C4H10N2S (P21/c, #14) / r2SCAN+rVV10 / ΔE(VB1–VB2) 0.00 eV
LiAgCl2 (P-4m2) / DFT-r2SCAN / ΔE(VB1–VB2) 0.00 eV
ordered Ba0.5Ca0.5Te (C2/m, #12) / r2SCAN+rVV10 / ΔE(VB1–VB2) 0.00 eV
C13H12HgN8 (P-1) / r2SCAN+rVV10 / ΔE(VB1–VB2) 0.00 eV
TlCdCl3 (Pnma, #62) / r2SCAN+rVV10 / ΔE(VB1–VB2) 0.00 eV
Cs4ZnGe2O7 (P-1, #2) / DFT-r2SCAN / ΔE(VB1–VB2) 0.51 eV
C10H14N2O4 (P-1, #2) / r2SCAN+rVV10 / ΔE(VB1–VB2) 0.05 eV
MgIn2Se4 (P-42m, #111) / r2SCAN+rVV10 / ΔE(VB1–VB2) 0.00 eV
Cs2KLuAs2 (Ibam, #72) / r2SCAN+rVV10 / ΔE(VB1–VB2) 0.24 eV
C10H10O12Zn2 (P21/c, #14) / r2SCAN+rVV10 / ΔE(VB1–VB2) 0.00 eV
FeAsSe (P21, #4) / DFT-r2SCAN / ΔE(VB1–VB2) 0.00 eV
Tl3Pm2HoSe6 (C2/m, #12) / r2SCAN+rVV10 / ΔE(VB1–VB2) 1.02 eV
ScZrTaO6 (P42nm) / DFT-r2SCAN / ΔE(VB1–VB2) 0.25 eV
Cd2ScPaO6 (R3) / DFT-r2SCAN / ΔE(VB1–VB2) 0.08 eV
UO2(IO3)2 (P21/c, #14) / DFT-r2SCAN / ΔE(VB1–VB2) 0.00 eV
C20H14BrClN2O2 (P-1, #2) / r2SCAN+rVV10 / ΔE(VB1–VB2) 0.01 eV
CuInZrS3 (P21/m, #11) / DFT-r2SCAN / ΔE(VB1–VB2) 0.00 eV
Na3WO4Cl (P4/nmm) / DFT-r2SCAN / ΔE(VB1–VB2) 0.00 eV
Cs2Rb2ZnBi2 (R-3m, #166) / r2SCAN+rVV10 / ΔE(VB1–VB2) 0.19 eV
C24H23NO5S (P1, #1) / r2SCAN+rVV10 / ΔE(VB1–VB2) 0.82 eV
Rb2SrCeO4 (P2/m, #10) / DFT-r2SCAN / ΔE(VB1–VB2) 0.18 eV
RbTlS (P3m1) / r2SCAN+rVV10 / ΔE(VB1–VB2) 0.59 eV
La(SeO4)Cl (C2/m) / DFT-r2SCAN / ΔE(VB1–VB2) 0.23 eV
Ba2Sn3S8 (C2/m, #12) / r2SCAN+rVV10 / ΔE(VB1–VB2) 0.20 eV
La2OSeF2 (R-3m) / DFT-r2SCAN / ΔE(VB1–VB2) 0.00 eV
CaAsO3 (P-1, #2) / DFT-r2SCAN / ΔE(VB1–VB2) 0.12 eV
Li4NdTm3Se8 (R-3m, #166) / DFT-r2SCAN / ΔE(VB1–VB2) 0.01 eV
Ba4SbAsCl2 (P2/m) / r2SCAN+rVV10 / ΔE(VB1–VB2) 0.08 eV
spinel AgIn5S8 / DFT-r2SCAN / ΔE(VB1–VB2) 0.00 eV
RbAg3GeS4 (P21/m, #11) / r2SCAN+rVV10 / ΔE(VB1–VB2) 0.09 eV
Sr(HF2)F (P21/c, #14) / DFT-r2SCAN / ΔE(VB1–VB2) 0.00 eV
InO2H (Pnnm) / DFT-r2SCAN / ΔE(VB1–VB2) 0.00 eV